Simulation summary

compound	system	functional	remark	result
adsorbate-free Mo(110)	C atom (in C2H5; bonded to 3 H and C, and to Mo of the surface) of reacted GaEt3 (split into C4H10Ga (on Mo) and C2H5 (on Mo)), adsorbed at an areal density of 0.89/nm²	r²SCAN ΔSCF on r²SCAN+rVV10 geometries	not checked against measurements; other products may be lower	shift in carbon 1s binding energy from that of C bonded to 3 H and C in triethylgallium (TEG) vapor, once the pre-adsorption surface work function is added -0.65 eV; initial-state part of the C 1s shift (relative to C bonded to 3 H and C in gaseous GaEt3, after adding the adsorbate-free surface's work function) 2.20 eV; final-state (screening) part of the C 1s shift (relative to C bonded to 3 H and C in gaseous GaEt3, after adding the adsorbate-free surface's work function) -2.85 eV
N₂(ads) → 2 N(ads) on Ru(0001)	-	rev-vdW-DF2	this method missed its lab check	energy barrier for the surface reaction from the adsorbed initial state 1.43 eV; Ea,app (from the gas-phase reactant) 0.69 eV
(0001) surface of β-Si₃N₄ with NH₂ and NH coverages of 6.0 and 6.0 nm⁻²	Si atom (in C5H15N2Si; bonded to 2 N and C, and to N of the surface) of the adsorbed product of the step N-H* + SiMe2(NMe2)2 → N-SiMe(NMe2)2* + CH4, adsorbed at an areal density of 0.67/nm²	PBEsol ΔSCF on r²SCAN+rVV10 geometries	not checked against measurements; the product may have lower forms	Si 2p3/2 binding energy shift with respect to Si bound to 2 N and 2 C in gas-phase bis(dimethylamino)dimethylsilane -0.98 eV
an O vacancy near the interface of amorphous Al2O3 on β-Ga2O3(-201)	1.1 Å into the amorphous Al2O3 from interface 1, total charge 0, reaction: the O vacancy + H2 → 2 H on its cations	r2SCAN meta-GGA	one path at one site in one model; not checked against measurements	initial-state energy on the reaction path, measured from the bare neutral site and isolated H₂ 1.44 eV; saddle-point energy relative to the neutral site and H₂ at infinite separation 1.81 eV; energy of the final state with respect to the neutral site plus free H₂ -0.81 eV
fluorinated rutile SnO2(110), with 9.3 F per nm²	reaction Sn* + F* + Hacac(g) → Sn(acac)* + HF(g) at a top Sn atom (originally bonded to 5 O and 1 F), 1.29 nm² cell	RPBE//r²SCAN+rVV10	not checked against measurements; sensitive to the slab's thickness	ΔE of ligand uptake 1.17 eV
the reaction CoH(PF3)2* → CoH(PF3)* + PF3* on Si-terminated CoSi2(111)	-	r²SCAN+rVV10//rev-vdW-DF2	the same calculation in rev-vdW-DF2 missed its lab check	energy barrier for the surface reaction from the adsorbed initial state 0.72 eV
gaseous methoxo(methyl)bis(methylcyclopentadienyl)hafnium (Hf(MeCp)2Me(OMe))	Hf atom (bonded to O and 11 C), isolated molecule	HSE06 ΔSCF on r²SCAN+rVV10 geometries	its lab check passed, but lacked some of these elements; its calibration, in a metal, may not carry over; less sure for a transition metal in a compound	Hf 4f7/2 core ionization energy (vacuum-level reference, calibrated using one measured peak) 20.69 eV
wurtzite GaN doped with 50% Lu on the cation sites	cell and ions relaxed to zero stress, single Ga₂₄Lu₂₄N₄₈ SQS cell	HSE06 on r²SCAN+rVV10 geometries	this method missed its lab check	theoretical energy band gap (counting any defect levels) 3.19 eV
reaction Al(C2H5)(EtCp)* → Al(EtCp)* + C2H5* on Al/Co-terminated CoAl(110)	-	harmonic transition-state theory on optB88-vdW//rev-vdW-DF2	the same calculation in rev-vdW-DF2 missed its lab check on barriers; the program warned about an electronic state	log10(kf/s⁻¹) at 200 °C -2.3; log10(kf/s⁻¹) at 300 °C 0.1; log10(kf/s⁻¹) at 400 °C 1.8
bare monoclinic WO3(001)	ligand transfer O* + NbF5 → O-NbF4* + F*, which hands F to a top W atom (originally bonded to 5 O), 1.08 nm² cell	r²SCAN+rVV10	not checked against measurements	reactant adsorption energy before reaction (negative means binding) -1.63 eV; best-site reaction energy, ΔEr, with the separated reactants as the zero of energy -1.12 eV
H-terminated diamond(111) (one H per surface C atom)	band of the rock of CH3 bonded to Si (the lower in wavenumber of 2 such; 2 modes per cell) at the reacting site after the step C-H* + SiMe3(NMe2) → C-SiMe3* + HNMe2, simulation cell of 0.9 nm²	DFT (PBEsol)	not checked against measurements; the product may have lower forms	IR intensity per cell with the field normal to the surface 0.0 km/mol
hydroxylated α-cristobalite SiO₂(101) (single silanols, 4.9 OH/nm²)	band of the O-H stretch of weakly hydrogen-bonded OH bonded to Si (one mode per cell) at the reacting site before the step O-H* + InMe3 → O-InMe2* + CH4, simulation cell of 1.6 nm²	r²SCAN+rVV10	-	mean internuclear distance r of the bonds taking part in the stretch 0.968 angstrom; k∥ (Cartesian, interatomic, along the bond) 47.1 eV/Å²; length of the H···O hydrogen bond 2.30 angstrom